DFT results

Task: estimate the PBEsol result for cubic BeCuIrLi in F-43m, No. 216.
Answer: a 5.519 Å